Simulation summary

Crystal & Space group & Functional & Result \\
\hline
HgSnAs2 & Cm & DFT-r2SCAN & lattice constant a 7.541 Å; length of lattice vector b 4.366 Å; unit cell dimension c 7.460 Å; crystallographic density D_x 6.736 g cm⁻³; mean nearest-neighbour (NN) spacing 2.620 Å; β (conventional cell) 109.7 deg \\
Al1 Cr2 O6 Sc1 & R3 & DFT-HSE06 & lattice constant a 5.008 Å; unit cell dimension c 13.56 Å; crystallographic density D_x 4.599 g cm⁻³; mean nearest-neighbour (NN) spacing 1.941 Å \\